Simulation summary

optB86b-vdW gives a single GaS sheet placed on a single polar sheet of CuBiP$_{2}$S$_{6}$ (GaS(√3×√3)/polar layer(1×1), interlayer twist 30°, polar layer strained to commensurability, its Cu-free face at the interface, its dipole away from the interface) (remark: not checked against measurements; this method probably binds layers somewhat too strongly) an interlayer binding energy E$_{b}$ of 19.41 meV/Å².
optB86b-vdW gives a stack of α-In2Se3-type Ga2Se3 (fourfold side down), α-In2Se3-type Ga2Se3 (fourfold side up) and α-In2Se3-type Ga2Se3 (fourfold side down) (bottom to top) in AbBcA BaCcB CaAbC stacking (stacking listed bottom to top, anions in uppercase) (remark: not checked against measurements; sensitive to the choice of valence shells) a binding energy per interface between layers of 19.71 meV/Å².
rev-vdW-DF2 gives few-layer WSe$_{2}$ (5 layers, stacked AbA CaC AbA CaC AbA) (stacking listed bottom to top, anions in uppercase) (remark: not checked against measurements; sensitive to the choice of valence shells) a binding energy per interface between layers of 22.47 meV/Å².
DFT (LDA) gives 4L GaSe (AbbA/CaaC/AbbA/BaaB) (stacking listed bottom to top, anions in uppercase) (remark: not checked against measurements; the LDA lacks long-range dispersion) a binding energy per interface between layers of 8.85 meV/Å².
optB86b-vdW predicts that a parallel bilayer of CdCl$_{2}$ along the sliding pathway from AbC/AbC to AbC/BcA stacking (stacking listed bottom to top, anions in uppercase) (remark: not checked against measurements; this method probably binds layers somewhat too strongly) has an interlayer binding energy per unit area in AbC AbC stacking of 15.55 meV/Å², a ΔE$_{slide}$ out of AbC AbC stacking of 13.90 meV per unit cell, a sliding barrier normalized by interface area, out of AbC AbC stacking of 1.100 meV/Å² and a sliding energy barrier from AbC BcA stacking of 13.61 meV per unit cell.
rev-vdW-DF2 predicts that a 5-layer stack of BN in Ab Ca Ac Ba Ab stacking (sites lettered from the bottom, anions in capitals) (remark: not checked against measurements; this method probably binds layers somewhat too strongly) has a binding energy per interface between layers of 21.24 meV/Å².
rev-vdW-DF2 predicts that a single SnS$_{2}$ sheet placed on a single polar sheet of CuInP$_{2}$Se$_{6}$ (SnS$_{2}$(√3×√3)/polar layer(1×1), interlayer twist 30°, polar layer strained to commensurability, its Cu-free face at the interface, its dipole away from the interface) (remark: not checked against measurements; sensitive to the choice of valence shells) has an interlayer binding energy E$_{b}$ of 18.06 meV/Å² and a van der Waals gap (distance between facing atomic planes) of 3.030 angstrom.
rev-vdW-DF2 predicts that a GeI$_{2}$ bilayer with antiparallel layers shifting laterally from AbC AcB to AbC BaC stacking order (stacking listed bottom to top, anions in uppercase) (remark: not checked against measurements; sensitive to the choice of valence shells) has an interlayer binding energy E$_{b}$ of 13.64 meV/Å², a sliding energy barrier of 16.97 meV per unit cell, an interlayer sliding barrier per unit area of 1.095 meV/Å² and a maximum interfacial shear stress between the sliding layers of 230 MPa.